DFT results

formula  space group  case  method  remark  result
elementary step SiH3SiH* + * → SiH3* + SiH* on Si-terminated TiSi2(111) in the C54 phase  -  -  RPBE//rev-vdW-DF2  the saddle has no imaginary mode on a rigid slab  Ea from the adsorbed reactant 0.53 eV
cubic scandium trialuminide (Al3Sc)  Pm-3m  aluminum vacancy migration, self-diffusion  RPBE on r2SCAN geometries  not checked against measurements; activation energies built on it missed their lab check  Em (3D) 0.91 eV